Task: estimate the r2SCAN result for Ga₅N₂AsSb₂ in Cm, monoclinic (remark: without LO-TO splitting).
Answer: ω_max(Γ) 591 cm-1

Task: estimate the HISS+SOC result for Al₄AgMg in C2/m, monoclinic.
Answer: N(E) within ~0.2 eV of E_F 0.275 states/eV per atom

Task: estimate the HSE06 result for AlZn₂Sr₂ in Immm, orthorhombic.
Answer: softest optical mode frequency at q = 0 (negative if unstable) 80.78 cm-1

Task: estimate the r2SCAN result for Zr2CdZn6 in P6/mmm.
Answer: N(E) within ~0.2 eV of E_F 0.465 states/eV per atom

Task: estimate the vdW-DF3-opt1 result for W₄MoTa₃ in P4/mmm, tetragonal.
Answer: N(E) within ~0.2 eV of E_F 0.479 states/eV per atom

Task: estimate the HSE12 result for RhKSe₂ in R3m, rhombohedral (remark: without LO-TO splitting).
Answer: ω_max(Γ) 256 cm-1

Task: estimate the r2SCAN result for CdK₂Rb₂Sb₂ in R-3m, rhombohedral.
Answer: conduction-band effective mass 0.24 m₀

Q: What does PBEsol give for Al₄MgSr in P6/mmm, hexagonal (-2% uniaxial strain along [11-20]) (remark: doubtful: the k-mesh, or the interpolation on it, may be too coarse)?
A: The energy relative to the unstrained structure is -0.650 meV per atom and the uniaxial stress (tension positive) is 0.008 GPa.

Task: estimate the LAK result for CdGeN₂ in I-42d, tetragonal.
Answer: V/N 13.6 Å3/atom

Task: estimate the HSE06 result for InSnRbBr₂Cl₄ in C2, monoclinic.
Answer: calculated electronic band gap 3.46 eV

Task: estimate the OFR2 result for ordered Mg₀.₅Zn₀.₅Te in Pmc2₁, orthorhombic (+2.4% biaxial strain in the (100) plane).
Answer: energy relative to the unstrained structure 8.213 meV per atom and half-trace of the in-plane stress tensor (compression negative) 1.925 GPa

Q: What does PBEsol give for Ni₄ZrMg in F-43m, cubic?
A: The ΔH_f is -0.43 eV per atom.